DFT results

Q: What does PET-OMat-S (machine-learned potential) give for the (100) surface of AlSr2GeAs (P21/m, No. 11) (14.6 Å film)?
A: The surface energy is 0.28 J/m2.

Q: What does PBEsol+D3(BJ) give for the (100) surface of Cs2TlSb (Imm2) (13.8 Å film) (remark: doubtful: it includes the strain energy of another functional's geometry)?
A: The surface energy is 0.46 J/m2.